First-principles data

With HSE, we obtain for TaMoN2 [No. 25] (33% unlike-species pairs, Pmm2 ordering) (remark: doubtful: it includes the strain energy of another functional's geometry) a heat of formation of -0.76 eV per atom. Calculations on Li3MoO3H3 [No. 146] with WC yield a CBM effective mass of 3.30 m_e. With B1WC, we obtain for ZrRuFeGe [F-43m] a calculated band gap Eg of 1.22 eV. With r²SCAN, we obtain for TaSbRh6 [No. 123] (-2.4% uniaxial strain parallel to [110]) a DOS near EF (about ±0.2 eV) of 0.571 states/eV per atom, an energy difference ΔE with respect to the unstrained lattice of 10.59 meV/atom and a stress along the uniaxial loading direction (positive for tension) of -9.926 GPa. With HSE, we obtain for In3NAsSb [Cm] (Cm order with 56% unlike pairs) a calculated band gap Eg of 0.00 eV. Calculations on In3PAsSb [No. 6] (-1% biaxial strain parallel to (001)) with r²SCAN yield a cell length a of 7.519 angstrom, a b-axis length of 4.328 angstrom, a unit cell dimension c of 10.78 angstrom, a ρ of 5.415 g/cm³, an average nearest-neighbor distance of 2.618 angstrom and a minimum distance from As to its nearest neighbors of 2.593 angstrom. Calculations on Mg2ScNi9 [No. 166] (+2% (0001) biaxial strain, out-of-plane dimension fixed) with PBEsol+DMFT yield a max. long-lived d moment (PM state) of 0.183 μB, a largest instantaneous d-shell magnetic moment of 1.003 μB and a m*/m_band of 1.810. With MACE-MPA-0 (machine-learned potential), we obtain for Na3TaO4 [No. 121] a bulk elastic modulus of 43 GPa. With GGA-PBEsol, we obtain for CdPb3SSe3 [No. 38] (ordered Amm2 structure) an optical transition energy (median) of 2.514 eV. With SevenNet-0 (machine-learned potential), we obtain for Ag2SiSe3 [No. 36] a Hill-averaged shear modulus GH of 9.91 GPa, a polycrystalline Young's modulus (Hill) of 27.22 GPa, a Poisson's ratio (Hill) of 0.374, a speed of sound (longitudinal, polycrystalline) of 3.065 km/s, a polycrystalline shear wave velocity of 1.375 km/s and a Debye temperature from elastic constants of 157.1 K. Calculations on BaMn2NP [No. 63] (under an applied pressure of 7.5 GPa) with GGA-PBEsol (remark: not the ground state) yield a calculated band gap Eg of 0.00 eV. Calculations on Cu2In3Si2 [No. 12] with GGA-PBEsol yield a heat of formation of 0.19 eV per atom.